RbSO2F (rubidium fluorosulfite) (P21/m, No. 11) (+2% biaxial strain in the (001) plane) was studied in mBJ (remark: doubtful), where its CBM effective mass equals 2.13 m0. Y<sub>3</sub>AlO<sub>6</sub> (R3) (ε_[11-20] = -2.4%, uniaxial) was studied in PBEsol, where its CBM effective mass equals 0.54 m0. Within PBE, zinc-blende AlAs (F-43m) (+1.2% uniaxial strain along [001]) is found to have a CBM effective mass of 0.33 m0. Experiment gives unstrained AlAs (F-43m) an electron mass of 0.35 m_e (density-of-states, approximate). Within PBE, an ultrathin sheet of Sc<sub>2</sub>Ge<sub>2</sub>Se<sub>5</sub> is found to have a CBM effective mass of 0.18 m0.